Simulation summary

* reaction Si(SiH3)F2-SiH3 + F⁻ (Si-Si cleavage, aqueous, Si cluster model), 3 further explicit waters, etchant at 1 mol/L, associative path: LC-ωPBE-D3(BJ)/SMD//B3LYP-D4 (remark: this method missed its lab check) ΔG_RC relative to isolated reactants (T = 25 °C) 33.3 kJ mol⁻¹, free energy of intermediate 1 (adduct) at 25 °C with respect to the separated reactants -1.6 kJ mol⁻¹, ΔG of the second intermediate vs. separated reactants (bond broken, new group bound to the center, 25 °C) 70.5 kJ mol⁻¹, Gibbs free energy of TS3 (Si–O bond formation with H transfer) relative to the separated reactants at 25 °C 72.6 kJ mol⁻¹, ΔG of the product complex vs. separated reactants (25 °C) -110.4 kJ mol⁻¹
* hydrolytic cleavage of the germanium–silicon bond of the SiGe model compound GeH2(SiH3)-SiH3 facilitated by aqueous HF, 3 further explicit waters, etchant at 1 mol/L, direct path with no adduct: ωB97M-V/SMD//B3LYP-D4 (remark: this method missed its lab check) ΔG_RC relative to isolated reactants (T = 25 °C) 30.1 kJ mol⁻¹, Gibbs energy of the transition state relative to the separated reactants (Si-F forms, Ge-O forms, Ge-Si breaks and H transfer, 25 °C) 182.9 kJ/mol, ΔG of the product complex vs. separated reactants (25 °C) 30.3 kJ mol⁻¹
* aqueous oxidation of the Si-P bond of SiH2(OH)-PH2 (a cluster model of phosphorus-doped silicon) by H2O2, 3 further explicit waters, etchant at 1 mol/L, multistep oxidation: DLPNO-CCSD(T)/CBS//B3LYP-D4 plus ωB97M-V/SMD solvation (remark: this method missed its lab check) ΔG_RC relative to isolated reactants (T = 25 °C) 30.0 kJ mol⁻¹, free energy of intermediate 1 (adduct) at 25 °C with respect to the separated reactants 85.7 kJ mol⁻¹, Gibbs free energy of the second transition state (H transfer) relative to the separated reactants at 25 °C 95.2 kJ mol⁻¹, Gibbs free energy change from the separated reactants to the second intermediate, an adduct, at 25 °C 49.0 kJ mol⁻¹, Gibbs energy of the third transition state relative to the separated reactants (P-O forms, Si-P breaks, O-O breaks and 2 H transfers, 25 °C) 96.5 kJ/mol, ΔG of the product complex vs. separated reactants (25 °C) -407.5 kJ mol⁻¹
* aqueous-phase silicon–nitrogen bond hydrolysis assisted by H3PO4 in silicon nitride modeled as the Si(OH)3-NHSiH3 cluster, 3 further explicit waters, etchant at 1 mol/L, associative path: PBE0-D3(BJ)/SMD//B3LYP-D4 (remark: this method missed its lab check) ΔG_RC relative to isolated reactants (T = 25 °C) 12.5 kJ mol⁻¹, ΔG of TS1 for Si-O bond formation at 25 °C with respect to the separate reactants 40.6 kJ mol⁻¹, free energy of intermediate 1 (adduct) at 25 °C with respect to the separated reactants 26.4 kJ mol⁻¹, Gibbs free energy change from the separated reactants to the second intermediate, an adduct, at 25 °C 23.2 kJ mol⁻¹, Gibbs energy ΔG of the Si–N bond-breaking transition state TS3 at 25 °C referenced to infinitely separated reactants 32.2 kJ mol⁻¹, ΔG of the product complex vs. separated reactants (25 °C) -26.2 kJ mol⁻¹
* aqueous cleavage of the Si-Si bond of SiH2-SiH2 in the ring SiH2(SiH2)4 (a cluster model of amorphous silicon) by F⁻, 3 further explicit waters, etchant at 1 mol/L, associative path: ωB97M-V/SMD//B3LYP-D4 (remark: this method missed its lab check) ΔG_RC relative to isolated reactants (T = 25 °C) 15.1 kJ mol⁻¹, ΔG of TS1 for Si-F bond formation at 25 °C with respect to the separate reactants 55.0 kJ mol⁻¹, free energy of intermediate 1 (adduct) at 25 °C with respect to the separated reactants 46.3 kJ mol⁻¹, ΔG of the second intermediate vs. separated reactants (bond broken, new group bound to the center, 25 °C) 69.8 kJ mol⁻¹, Gibbs free energy of intermediate 3 (bond cleaved, new group on the central atom) relative to the separated reactants at 25 °C 67.0 kJ mol⁻¹, relative Gibbs energy of TS4 (hydrogen transfer, 25 °C, separated reactants taken as zero) 80.6 kJ mol⁻¹
* F⁻-induced Si–O bond scission in the SiO2 model cluster Si(OH)F2-OSiH3 in water, 3 further explicit waters, etchant at 1 mol/L, associative path: DLPNO-CCSD(T)/CBS//B3LYP-D4 plus ωB97M-V/SMD solvation (remark: this method missed its lab check) ΔG_RC relative to isolated reactants (T = 25 °C) 15.4 kJ mol⁻¹, free energy of intermediate 1 (adduct) at 25 °C with respect to the separated reactants -11.7 kJ mol⁻¹, ΔG of TS2 vs. separated reactants (Si–O formation, 25 °C) 18.2 kJ mol⁻¹, Gibbs free energy change from the separated reactants to the second intermediate, an adduct, at 25 °C 22.9 kJ mol⁻¹, TS3 Gibbs energy vs. free reactants (2 H transfers, 25 °C) 69.7 kJ mol⁻¹, ΔG(INT3, adduct) vs. separated reactants at 25 °C 45.0 kJ mol⁻¹
* aqueous cleavage of the Ge-H bond of GeH(GeH3)2-H (a cluster model of germanium) by HF2⁻ with NH4⁺, 3 further explicit waters, etchant at 1 mol/L, its parts already together, direct path with no adduct: ωB97M-V/SMD//B3LYP-D4 (remark: this method missed its lab check) ΔG_RC relative to isolated reactants (T = 25 °C) 23.5 kJ mol⁻¹, Gibbs energy of the transition state relative to the separated reactants (2 Ge-F bonds form, Ge-H breaks and H transfer, 25 °C) 131.5 kJ/mol, ΔG of the product complex vs. separated reactants (25 °C) 21.7 kJ mol⁻¹
* oxidation of SiH(GeH3)(SiH3)–GeH3 (SiGe model cluster) at the Si–Ge bond by CH3COOOH(aq), 3 further explicit waters, etchant at 1 mol/L, one-step oxidation: r2SCAN-D4/SMD//B3LYP-D4 (remark: this method missed its lab check) ΔG_RC relative to isolated reactants (T = 25 °C) 24.9 kJ mol⁻¹, Gibbs energy of the transition state relative to the separated reactants (Si-O forms, Ge-O forms, Si-Ge breaks, O-O breaks and H transfer, 25 °C) 79.3 kJ/mol, ΔG of the product complex vs. separated reactants (25 °C) -373.3 kJ mol⁻¹